{"compound": "the reaction 1/2 [Cu(iPr-amd)]2(g) + 1/2 H2O2(g) → Cu(s) + CH3CH(CH3)NC(CH3)NC(CH3)CH3(g) + H2O(g)", "system": "iPr-amd: N,N'-diisopropylacetamidinate", "method": "RPBE//rev-vdW-DF2", "remark": "this method missed its lab check, putting depositions too far uphill", "reaction energy from total electronic energies [eV]": -1.53, "reaction free energy at 200 °C with each gas at 1 bar [eV]": -2.53, "reaction free energy at 300 °C with each gas at 1 bar [eV]": -2.72, "reaction free energy at 400 °C with each gas at 1 bar [eV]": -2.91}
{"compound": "α-Al2O3(0001) hydroxylated to 15.3 bridging OH/nm²", "system": "reaction O-Al(NMe2)2* + H2O → O-Al(NMe2)(OH)* + HNMe2 (co-reactant's ligand exchange; following O-H* + Al(NMe2)3 → O-Al(NMe2)2* + HNMe2; the grafted Al is bonded to one O and one OH of the surface), 1.37 nm² cell", "method": "RPBE//r2SCAN+rVV10", "remark": "r2SCAN+rVV10 missed its lab check on barriers", "barrier height above an intermediate [eV]": 0.53, "TS energy relative to isolated reactants [eV]": 0.10, "reverse barrier, largest rise from a minimum to a saddle [eV]": 0.66, "overall energy barrier including desorption (largest rise from any state to a subsequent one) [eV]": 0.53}
{"compound": "diamond cubic Si", "system": "complex formed by an Au substitutional and a Ge substitutional (Au_Si–Ge_Si), charge 0, spin 3/2, about C3v symmetry, nucleus: Ge with 3 Si at 2.38 Å and 1 Au at 2.52 Å, part of the defect, 2.52 Å from the atom with the most spin", "method": "r2SCAN on HSE06 geometries", "remark": "the ground state is unsure", "∫(ρ↑ − ρ↓) dV over the atom's Voronoi cell [electrons]": 0.282}
{"compound": "F adsorbed as a single atom on RhAl(110) with Al/Rh termination and 5.9 Al(CH3) units per nm² preadsorbed", "system": "1.01 nm² cell", "method": "rev-vdW-DF2", "remark": "this method missed its lab check on clean surfaces; the surface itself rearranges", "adsorption energy E_ads (negative = bound) [eV]": -5.17, "ΔE_ads relative to the clean surface (positive = weaker adsorption) [eV]": -0.45}
{"compound": "wurtzite AlN", "space_group": "P63mc", "system": "Mo on Al's site, net spin 3 μB at charge 0 and 4 μB at charge -1, in a metastable form at charge 0", "method": "r2SCAN", "remark": "this method missed its lab check", "(−/0) thermodynamic transition level above the valence band edge [eV]": 3.80, "(−/0) thermodynamic transition level below the conduction band edge [eV]": 1.11}
{"compound": "R3m phase of InGaZnO4 with iodine impurities occupying 1.56% of the oxygen lattice sites (7.7×10²⁰ per cm³)", "system": "crystal with Ga and Zn in separate layers, periodic array of neutral dopants, site beside 1 Ga and 3 Zn, at the undoped r2SCAN lattice, no spin-orbit coupling", "method": "r2SCAN", "remark": "not checked against measurements", "relative band velocity at EF (doped/undoped, with the dopant-array band-folding correction)": 1.03, "unfolded-band spectral weight at kF [%]": 95, "contribution of iodine orbitals to the band on the Fermi surface (FS) [%]": 1.4, "host band weight on the substitution site before doping (at the Fermi surface) [%]": 0.7}
{"compound": "amorphous mixed oxide of indium, gallium and zinc in the atomic proportions 4:1:1", "system": "O atom (neighbours In at 2.09 Å (which has 5 O), In at 2.10 Å (5 O), In at 2.13 Å (5 O), In at 2.26 Å (5 O); 2.72 Å from the defect) at an O vacancy (charge 0; the missing O was bonded to 3 In and 2 Zn; nearest metals In at 1.5 Å, In at 2.3 Å, In at 2.4 Å, Zn at 2.4 Å and Zn at 2.5 Å), 1 eV broadening, energy scale calibrated to ZnO's measured peak", "method": "r2SCAN with half a core hole", "remark": "not checked against measurements; a learned potential made the glass", "O K-edge XANES peak height (absolute cross section, peak 1 of 3) [Mb]": 1.08, "oxygen K-edge photoabsorption cross section at peak 2 of 3 [Mb]": 1.08, "O K-edge XAS peak height (absolute cross section, 3rd of 3 peaks) [Mb]": 0.39}
{"compound": "amorphous mixed oxide of indium, gallium and zinc in the atomic proportions 2:1:3", "system": "In atom (bonded to 4 O and 1 H; to 5 O without the defect; 2.08 Å from the defect) at an O vacancy holding one H (charge +1; as H on metal; the missing O was bonded to 3 In; nearest metals In at 2.1 Å, In at 2.2 Å, In at 2.6 Å, Ga at 2.7 Å and Ga at 3.2 Å)", "method": "r2SCAN", "remark": "such values missed their lab check, which had only other elements; a learned potential made the glass", "¹¹⁵In NQCC (C_Q) [MHz]": 153, "quadrupolar asymmetry parameter ηQ": 0.53}